| crystal | symmetry | system | theory | result | measured |
|---|---|---|---|---|---|
| Sn2TeS | Pmn21 | - | DFT-PBE | calculated energy band gap 0.48 eV | - |
| BiCs3 | Fm-3m | temperature: 300 | PET-OMAD, anharmonic (SCPH), static frequency at 300 K (on a structure that the potential relaxed and DFT didn't) | static ω(Γ) of the lowest optical branch at T = 300 K (SCPH, MLIP) 37 cm⁻¹ | - |
| Co2Rb3H9 | R3m | - | DFT-r2SCAN | magnetic moment 0.00 μ_B/atom | - |
| Na4Ag2Se3 | Immm | - | DFT-HSE06 | calculated energy band gap 1.52 eV | - |
| LaBa2SbO6 | R-3 | - | DFT-HSE06 | high-frequency dielectric constant 3.84; min. optical phonon freq. (Γ point) 36 cm⁻¹; ω_max(Γ) with LO–TO splitting 734 cm⁻¹ | - |
| HgAsO3 | P-31m | - | DFT-r2SCAN | DOS effective mass of electrons mde 0.23 mₑ; minimum directional electron effective mass 0.15 mₑ; m*e along the heaviest axis 0.29 mₑ; interband spacing to the next-higher band at the electron band edge 3.77 eV; hole DOS mass 1.63 mₑ; minimum eigenvalue of the hole effective-mass tensor 0.37 mₑ | - |
| Na3PO4 | Pmn21 | - | DFT-r2SCAN | high-frequency dielectric constant 2.17; min. optical phonon freq. (Γ point) 80 cm⁻¹; ω_max(Γ) with LO–TO splitting 1095 cm⁻¹; mean infrared-active phonon frequency 263 cm⁻¹ | - |
| Li4Al2Si | R-3m | - | DFT-r2SCAN | density 1.70 g/cm³; energy relative to competing phases 196 meV/atom; cohesive energy 2.64 eV per atom; DOS at EF 0.25 per eV per atom | - |
| Tl5Y3 | Cmcm | - | r2SCAN+rVV10 | volume per atom 26.2 Å^3/atom | - |
| BiRbO2 | R-3m | - | DFT-r2SCAN | magnetic moment 0.00 μ_B/atom | - |
| Al2In2Sb2O7 | P-3m1 | - | DFT-r2SCAN | effective mass of electrons 0.56 mₑ | - |
| LiMgN | R-3m | - | DFT-r2SCAN | formation energy per atom -0.74 eV per atom | - |
| Mg3BaSiN4 | I4_1/a | - | DFT-HSE06 | calculated energy band gap 3.58 eV | Mg3BaSiN4 (P-1): band gap = 4.0 eV (approximate) |
| zinc-blende Ge0.5Si0.5 | - | - | r2SCAN+rVV10 | magnetic moment 0.00 μ_B/atom | - |
| Al2IrLi3 | P-3m1 | - | DFT-r2SCAN | maximum zone-center phonon frequency without the nonanalytic correction 438 cm⁻¹; wavenumber of the softest optical phonon 141 cm⁻¹; RMS phonon frequency 303 cm⁻¹ | - |
| CdNaP | Pnma | - | DFT-HSE06 | calculated Eg^dir 0.86 eV; density 4.39 g/cm³; energy relative to competing phases -88 meV/atom | - |
| K2TeS2 | Cmc21 | - | r2SCAN+rVV10 | volume per atom 28.7 Å^3/atom | - |
| Ir2Y | P6_3/mmc | - | DFT-r2SCAN | charge-current spin polarization Pj (majority spin positive) 0.0 %; minimum directional plasma frequency 1.46 eV; intraband plasma frequency maximised over crystal directions 2.20 eV; electron mean free path–resistivity product λρ_0 55.4 10⁻¹⁶ Ω m²; best-axis ρλ product 37.7 10⁻¹⁶ Ω m²; product of bulk resistivity and mean free path along the least favourable axis 72.5 10⁻¹⁶ Ω m² | - |
| simmonsite AlLiNa2F6 | - | - | DFT-r2SCAN | magnetic moment 0.00 μ_B/atom | - |
| AlSi3As | Cc | - | DFT-HSE06 | volume per atom 21.6 Å^3/atom | - |
| Mn5Si3-type Y5Si3 | - | wavelength: 633, thickness: 10 | DFT-r2SCAN | minimum plasma frequency over polarization directions 1.73 eV; reflectivity at 633 nm 47 %; plasmonic figure of merit −ε′/ε″ at 633 nm 0.00; lightness L* 73; CIELAB red–green component 2; b* -2 | - |
| SrBiAlO4 | Cm | - | DFT-r2SCAN | density 7.23 g/cm³; energy relative to competing phases 75 meV/atom; cohesive energy 5.24 eV per atom | - |
| CdRb6Br8F32 | P222 | - | r2SCAN+rVV10 | magnetic moment 0.00 μ_B/atom | - |
| Sc3BN | I4mm | - | DFT-r2SCAN | ω_log (r2SCAN) 23.8 meV; clean-limit London penetration depth (r2SCAN) 76 nm; ξ0 (clean limit, r2SCAN) 41 nm; Fermi-surface variation of the superconducting energy gap Δ calculated with r2SCAN 129 %; λ⟨ω²⟩ (r2SCAN) 837 meV² | - |